Computed values

WC gives SrCuSnO₄ (space group I4mm, #107) (remark: doubtful) a density of states within about 0.2 eV of the Fermi energy of 0.118 states/eV per atom.
WC gives TaNbNi₂Al₄ (space group Cm, #8) (at a pressure of 5 GPa) a density of states within about 0.2 eV of the Fermi energy of 0.749 states/eV per atom.
PBE+D3(BJ) predicts that Cu (at a pressure of 4 GPa) has a density of states within about 0.2 eV of the Fermi energy of 0.292 states/eV per atom and an average band velocity magnitude at EF of 11.01 10⁵ m/s.
DFT (PBE) gives TiMoRu₂ (space group P4/mmm, #123) (uniaxial strain ∥ [001]: +2%) a density of states within about 0.2 eV of the Fermi energy of 0.774 states/eV per atom, an average band velocity magnitude at EF of 4.393 10⁵ m/s and a uniaxial tensile stress (negative in compression) of 3.838 GPa.
rev-vdW-DF2 predicts that RuNiSi₄ (space group R3̄m, #166) (at a pressure of 2 GPa) has a density of states within about 0.2 eV of the Fermi energy of 0.337 states/eV per atom.
DFT (PBE) gives PdAu (space group Pm3̄m, #221) (lattice parameters set to PdCu values) a density of states within about 0.2 eV of the Fermi energy of 0.519 states/eV per atom and an average band velocity magnitude at EF of 5.843 10⁵ m/s.
DFT (r2SCAN) predicts that HfTi₃Si₂Ge₂ (space group Pm, #6) (uniaxial strain ∥ [100]: +2%) has a density of states within about 0.2 eV of the Fermi energy of 0.260 states/eV per atom.
DFT (PBEsol) predicts that rhombohedral Sb (space group R3̄m, #166) ((0001)-plane biaxial strain: +2.4%, cell clamped out of plane) (remark: doubtful: the k-mesh, or the interpolation on it, may be too coarse) has a density of states within about 0.2 eV of the Fermi energy of 0.069 states/eV per atom.
DFT (PBEsol) gives VCoGe (space group P63/mmc) (on the lattice of MnCoGe) a density of states within about 0.2 eV of the Fermi energy of 0.993 states/eV per atom and a maximum site-projected spin moment of 0.000 μB.
DFT (PBE) predicts that Cd₃Cu₃P₄ (space group P4̄2m, #111) (at a pressure of 6 GPa) (remark: doubtful) has a density of states within about 0.2 eV of the Fermi energy of 0.487 states/eV per atom.
DFT (PBEsol) predicts that Co₃In₂S₂ (space group R3̄m, #166) has a density of states within about 0.2 eV of the Fermi energy of 0.713 states/eV per atom.
DFT (PBE) predicts that γ-TiCu (space group P4/nmm) (-2% uniaxial strain along [001]) has a density of states within about 0.2 eV of the Fermi energy of 0.602 states/eV per atom, an average band velocity magnitude at EF of 3.620 10⁵ m/s, a total energy per atom referenced to zero strain of 2.328 meV/atom and a uniaxial tensile stress (negative in compression) of -2.415 GPa.
DFT (PBEsol) predicts that a sheet of HfZrTaS6 (+0.75% biaxial strain in its plane) has a density of states within about 0.2 eV of the Fermi energy of 0.346 states/eV per atom.
vdW-DF-cx gives TiWCr2C2 (space group P4mm) (+1.5% uniaxial strain along [110], other dimensions held) a density of states within about 0.2 eV of the Fermi energy of 0.602 states/eV per atom.
PW91 gives FeIrPt₂ (space group Fm3̄m, #225) a density of states within about 0.2 eV of the Fermi energy of 1.231 states/eV per atom, an average band velocity magnitude at EF of 2.923 10⁵ m/s, a spin polarization ratio near the Fermi energy of -5.85 % and a maximum site-projected spin moment of 3.169 μB.
DFT (r2SCAN) predicts that antiperovskite Co₃ZnN has a density of states within about 0.2 eV of the Fermi energy of 0.528 states/eV per atom, a spin polarization ratio near the Fermi energy of -44.05 % and a maximum site-projected spin moment of 1.280 μB.
DFT (PBE) gives PtNi₃Si₄ (space group Cmmm, #65) (lattice parameters set to PtNi₃Al₄ values) a density of states within about 0.2 eV of the Fermi energy of 0.365 states/eV per atom.
DFT (PBEsol) gives PdGeO₂ (space group R3̄m, #166) (under biaxial strain of -1.2% in the (0001) plane) a density of states within about 0.2 eV of the Fermi energy of 0.651 states/eV per atom, an average band velocity magnitude at EF of 2.341 10⁵ m/s, a total energy per atom referenced to zero strain of 2.267 meV/atom and a mean biaxial stress (tension positive) of -2.260 GPa.
DFT (PBEsol) gives LaNbSe₄ (space group P4̄m2, #115) a density of states within about 0.2 eV of the Fermi energy of 0.290 states/eV per atom.
DFT-LDA predicts that BaCaV₂O₆ (space group P6̄m2, #187) (remark: doubtful) has a density of states within about 0.2 eV of the Fermi energy of 0.475 states/eV per atom and a spin polarization ratio near the Fermi energy of 73.76 %.
DFT-LDA predicts that SnMoSe₄ (space group P2/m, #10) has a density of states within about 0.2 eV of the Fermi energy of 0.602 states/eV per atom.
DFT (r2SCAN) gives WC-type MoP ((0001)-plane biaxial strain: -2.4%, cell clamped out of plane) a density of states within about 0.2 eV of the Fermi energy of 0.333 states/eV per atom, an average band velocity magnitude at EF of 6.986 10⁵ m/s, a total energy per atom referenced to zero strain of 26.77 meV/atom and a mean biaxial stress (tension positive) of -12.96 GPa.
DFT-LDA gives NbMo₅ (space group Cmmm, #65) (under biaxial strain of -1% in the (001) plane) a density of states within about 0.2 eV of the Fermi energy of 0.563 states/eV per atom.
DFT (r2SCAN) gives Ag₂Te (space group Cmce, #64) a density of states within about 0.2 eV of the Fermi energy of 0.072 states/eV per atom, a polycrystalline shear modulus in the Voigt-Reuss-Hill approximation of 12.27 GPa, a Hill-averaged Young's modulus of 34.44 GPa, an E − E(P21/c) of 40.79 meV/atom, an isotropic Poisson ratio (VRH) of 0.404 and a vL (polycrystal) of 3.092 km s⁻¹.